Q: What does r2SCAN + T-matrix and Boltzmann transport give for a Sb substitutional on Zn in B4 zinc(II) oxide (+1 charge state, 1 × 10²⁰ defects per cm³, excluding scattering by free carriers, isotropic average) (remark: this method missed its lab check on dopants that give free carriers; the defect's scattering is probably a little low)?
A: The κ_lat at room temperature with the defect modeled as a pure force-constant perturbation is 22.9 W/m-K.

Q: What does r2SCAN+rVV10 give for a substrate-free TiO2 film (tetragonal rutile, P42/mnm) with (100) orientation and 6 layers of cations (equilibrium in-plane lattice, per-area values based on the as-cut area, adsorbate-free) (remark: not checked against measurements)?
A: The cation interlayer distance d_1,2, counted from the surface and averaged over the two sides of the slab is 2.214 Å, the cation interlayer distance d_2,3, counted from the surface and averaged over the two sides of the slab is 2.318 Å and the cation interlayer distance d_3,4, counted from the surface and averaged over the two sides of the slab is 2.240 Å.